DFT results

When an In atom (bonded to 5 O and 1 H; to 6 O without the defect; 1.95 Å from the defect) at interstitial H (charge -1; as H on metal; nearest metals Zn at 1.7 Å, In at 2.0 Å, Zn at 2.7 Å, In at 2.8 Å and Zn at 2.9 Å) in a-InZnO (In:Zn = 1:2) is calculated with r2SCAN meta-GGA (remark: not checked against measurements; a learned potential made the glass; usually not the lowest form at this charge; includes a lasting rearrangement of the glass; without the cell's charged background, about 0.2 eV higher per unit of positive charge; with the core hole its sign may differ), the initial-state contribution to the In 1s binding energy shift from the average over In atoms in the defect-free film is -0.05 eV and the initial-state indium 1s core-electron binding energy minus that of the same atom without the defect is 0.32 eV.

When an In atom (bonded to 5 O; to 4 O without the defect; 3.87 Å from the defect) at an O vacancy (charge +2; the missing O was bonded to 1 In and 2 Ga; nearest metals Ga at 1.9 Å, Ga at 2.3 Å, In at 2.5 Å, In at 3.0 Å and Ga at 3.2 Å) in amorphous indium gallium zinc oxide with an atomic ratio of In:Ga:Zn = 2:3:1 is calculated with r2SCAN meta-GGA (remark: not checked against measurements; a learned potential made the glass; without the cell's charged background, about 0.2 eV higher per unit of positive charge; with the core hole its sign may differ), the initial-state contribution to the In 1s binding energy shift from the average over In atoms in the defect-free film is 0.38 eV and the initial-state indium 1s core-electron binding energy minus that of the same atom without the defect is 0.20 eV.

When an In atom (bonded to 6 O; 3.21 Å from the defect) at an O vacancy (charge +2; the missing O was bonded to 3 Ga; nearest metals Ga at 1.6 Å, Ga at 2.1 Å, Ga at 2.7 Å, Ga at 2.7 Å and In at 3.2 Å) in a-InGaZnO₄ (cooling rate 3 K/ps) is calculated with r2SCAN meta-GGA (remark: not checked against measurements; a learned potential made the glass; includes a lasting rearrangement of the glass; without the cell's charged background, about 0.2 eV higher per unit of positive charge; with the core hole its sign may differ), the initial-state contribution to the In 1s binding energy shift from the average over In atoms in the defect-free film is -0.17 eV and the initial-state indium 1s core-electron binding energy minus that of the same atom without the defect is 0.09 eV.

We ran r2SCAN meta-GGA on an In atom (bonded to 5 O and 1 H; to 5 O without the defect; 2.01 Å from the defect) at an O vacancy holding one H (charge +1; as H on metal; the missing O was bonded to 2 In, 1 Ga and 1 Zn; nearest metals In at 2.0 Å, In at 2.1 Å, Ga at 2.7 Å, Zn at 2.9 Å and Zn at 3.0 Å) in amorphous indium gallium zinc oxide with an atomic ratio of In:Ga:Zn = 3:2:1 (remark: not checked against measurements; a learned potential made the glass; without the cell's charged background, about 0.2 eV higher per unit of positive charge; with the core hole its sign may differ) and found that its initial-state contribution to the In 1s binding energy shift from the average over In atoms in the defect-free film is 0.19 eV and its initial-state indium 1s core-electron binding energy minus that of the same atom without the defect is 0.03 eV.

When an In atom (bonded to 5 O; 3.24 Å from the defect) at interstitial H (charge -1; as H on metal; nearest metals In at 1.7 Å, Ga at 2.5 Å, Ga at 3.1 Å, Ga at 3.1 Å and In at 3.2 Å) in amorphous In-Ga-Zn oxide (In:Ga:Zn = 1:2:1) is calculated with r2SCAN meta-GGA (remark: not checked against measurements; a learned potential made the glass; usually not the lowest form at this charge; without the cell's charged background, about 0.2 eV higher per unit of positive charge; with the core hole its sign may differ), the initial-state contribution to the In 1s binding energy shift from the average over In atoms in the defect-free film is 0.02 eV and the initial-state indium 1s core-electron binding energy minus that of the same atom without the defect is 0.07 eV.

We ran r2SCAN meta-GGA on an In atom (bonded to 5 O; to 6 O without the defect; 3.15 Å from the defect) at an O vacancy (charge +2; the missing O was bonded to 4 In; nearest metals In at 2.1 Å, In at 2.4 Å, In at 2.6 Å, In at 3.1 Å and In at 3.1 Å) in amorphous In-Zn oxide (In:Zn = 5:1) (remark: not checked against measurements; a learned potential made the glass; without the cell's charged background, about 0.2 eV higher per unit of positive charge; with the core hole its sign may differ) and found that its initial-state contribution to the In 1s binding energy shift from the average over In atoms in the defect-free film is 0.04 eV and its initial-state indium 1s core-electron binding energy minus that of the same atom without the defect is -0.01 eV.

We ran r2SCAN meta-GGA on an In atom (bonded to 5 O; 3.91 Å from the defect) at an O vacancy with one H 4.4 Å away (charge +1; as H on metal; the missing O was bonded to 1 In and 2 Ga; the metals nearest to the vacant site are Ga at 2.1 Å, Ga at 2.5 Å, In at 2.7 Å, In at 3.1 Å and Ga at 3.2 Å) in a-InGaO (In:Ga = 2:1) (remark: not checked against measurements; a learned potential made the glass; without the cell's charged background, about 0.2 eV higher per unit of positive charge; with the core hole its sign may differ) and found that its initial-state contribution to the In 1s binding energy shift from the average over In atoms in the defect-free film is 0.12 eV and its initial-state indium 1s core-electron binding energy minus that of the same atom without the defect is 0.01 eV.

When an In atom (bonded to 5 O; 3.62 Å from the defect) at interstitial H (charge +1; as a hydroxyl; nearest metals In at 2.5 Å, In at 2.6 Å, In at 2.6 Å, In at 3.0 Å and In at 3.4 Å) in non-crystalline In₂O₃ is calculated with r2SCAN meta-GGA (remark: not checked against measurements; a learned potential made the glass; without the cell's charged background, about 0.2 eV higher per unit of positive charge; with the core hole its sign may differ), the initial-state contribution to the In 1s binding energy shift from the average over In atoms in the defect-free film is -0.15 eV and the initial-state indium 1s core-electron binding energy minus that of the same atom without the defect is 0.07 eV.

We ran r2SCAN meta-GGA on an In atom (bonded to 5 O; 2.68 Å from the defect) at interstitial H (charge +1; as a hydroxyl; nearest metals Zn at 2.3 Å, Zn at 2.4 Å, In at 2.7 Å, Zn at 2.9 Å and In at 2.9 Å) in a-InZnO (In:Zn = 2:1) (remark: not checked against measurements; a learned potential made the glass; without the cell's charged background, about 0.2 eV higher per unit of positive charge; with the core hole its sign may differ) and found that its initial-state contribution to the In 1s binding energy shift from the average over In atoms in the defect-free film is 0.16 eV and its initial-state indium 1s core-electron binding energy minus that of the same atom without the defect is 0.22 eV.

When an In atom (bonded to 5 O; 3.71 Å from the defect) at an O vacancy (charge +2; the missing O was bonded to 3 In; nearest metals In at 2.3 Å, In at 2.4 Å, In at 2.5 Å, Zn at 3.2 Å and In at 3.4 Å) in amorphous indium gallium zinc oxide with an atomic ratio of In:Ga:Zn = 2:1:2 is calculated with r2SCAN meta-GGA (remark: not checked against measurements; a learned potential made the glass; includes a lasting rearrangement of the glass; without the cell's charged background, about 0.2 eV higher per unit of positive charge; with the core hole its sign may differ), the initial-state contribution to the In 1s binding energy shift from the average over In atoms in the defect-free film is 0.42 eV and the initial-state indium 1s core-electron binding energy minus that of the same atom without the defect is 0.29 eV.

We ran r2SCAN meta-GGA on an In atom (with a share of the trapped electrons; neighbours O at 2.08, 2.15 and 2.18 Å; nearest metal In at 2.85 Å; 2.3 Å from the defect) at an O vacancy holding one H (charge -1; as H on metal; the missing O was bonded to 1 In and 2 Ga; nearest metals Ga at 1.9 Å, Ga at 2.0 Å, In at 2.3 Å, In at 3.0 Å and Zn at 3.5 Å) in amorphous In-Ga-Zn oxide (In:Ga:Zn = 2:1:1) (remark: not checked against measurements; a learned potential made the glass; it may ionize in a larger cell; metals trap two of the electrons, and in HSE06 such forms are almost never as stable as charge +1; without the cell's charged background, about 0.2 eV higher per unit of positive charge; with the core hole its sign may differ) and found that its initial-state contribution to the In 1s binding energy shift from the average over In atoms in the defect-free film is 0.10 eV and its initial-state indium 1s core-electron binding energy minus that of the same atom without the defect is 0.02 eV.

When an In atom (bonded to 5 O and 1 H; to 5 O without the defect; 2.12 Å from the defect) at interstitial H (charge -1; as H on metal; nearest metals In at 1.8 Å, In at 2.1 Å, In at 3.1 Å, Ga at 3.3 Å and Ga at 3.3 Å) in a-InGaO (In:Ga = 1:1) is calculated with r2SCAN meta-GGA (remark: not checked against measurements; a learned potential made the glass; usually not the lowest form at this charge; includes a lasting rearrangement of the glass; without the cell's charged background, about 0.2 eV higher per unit of positive charge; with the core hole its sign may differ), the initial-state contribution to the In 1s binding energy shift from the average over In atoms in the defect-free film is -0.07 eV and the initial-state indium 1s core-electron binding energy minus that of the same atom without the defect is 0.06 eV.